First-principles data

According to GGA-PBEsol, B₄C₅Ta₆ [C2/m] (rich: C) has a surface energy γ of the lowest-energy face in its most stable termination at the carbon-rich limit of 1.65 J/m2 and a WF of the most easily formed facet in its most stable termination at the carbon-rich chemical potential limit of 6.37 eV.

According to r²SCAN, CN₂Re₅Tc₂ [P6̄m2] (rich: C) has a surface energy γ of the lowest-energy face in its most stable termination at the carbon-rich limit of 1.54 J/m2 and a WF of the most easily formed facet in its most stable termination at the carbon-rich chemical potential limit of 5.82 eV.